crystal & symmetry & system & method & result \\
\hline
ordered Sc0.5Al0.5N & No. 156 & - & HSE06 hybrid DFT & calculated direct band gap 4.615 eV \\
ordered K0.4Na0.6Cl & No. 139 & (100) slab, 8.4 Å thick film & PBE+D3 & EA 1.70 eV \\